compound; case; functional; remark; highest energy on the proposed pathway, relative to the vapour-phase reactant [eV]
AlI₃* → AlI₂* + I* step on Al/Ni-terminated NiAl(110) carrying 1.2 preadsorbed N,N'-diisopropylacetamidinate (iPr-amd) ligands per nm²; 1.64 nm² cell, iPr-amd: N,N'-diisopropylacetamidinate; r²SCAN+rVV10//rev-vdW-DF2; "the same calculation in rev-vdW-DF2 missed its lab check on clean surfaces' barriers; no saddle was found on the path"; -2.20
reaction Co(CO)₃(NO)* → Co(CO)₃* + NO* on Co/Si-terminated CoSi(100) precovered with 2.6 N(CH₃)₂ per nm²; 1.17 nm² surface supercell; rev-vdW-DF2; "this method missed its lab check on clean surfaces' barriers; the layer rearranges into a higher form than its reference, and a lower one may exist; no saddle, as the path falls straight to the products; the top lies below the separated reactants or products"; -2.05
reaction Rh(CH2CHCHCH2)(Cp)* → Rh(Cp)* + CH2CHCHCH2* on Rh(111) precovered with 12.7 H per nm²; 1.57 nm² surface supercell; r²SCAN+rVV10//rev-vdW-DF2; "the same calculation in rev-vdW-DF2 missed its lab check on clean surfaces' barriers; no saddle was found on the path; the slab's lower magnetic state isn't used"; -0.51